Simulation summary

* ZrCoPdAl (F-43m): r2SCAN ε_2 at 0.5 eV excluding the intraband (Drude) term 14, ε_2 at 0.75 eV excluding the intraband (Drude) term 33, ε_2 at 1 eV excluding the intraband (Drude) term 27, ε_2 at 1.25 eV excluding the intraband (Drude) term 19, ε_2 at 1.5 eV excluding the intraband (Drude) term 19, ε_2 at 2 eV excluding the intraband (Drude) term 17
* La2Pd4Al3 (Cmce): r2SCAN ε_2 at 0.5 eV excluding the intraband (Drude) term 86, ε_2 at 0.75 eV excluding the intraband (Drude) term 54, ε_2 at 1 eV excluding the intraband (Drude) term 40, ε_2 at 1.25 eV excluding the intraband (Drude) term 30, ε_2 at 1.5 eV excluding the intraband (Drude) term 24, ε_2 at 2 eV excluding the intraband (Drude) term 16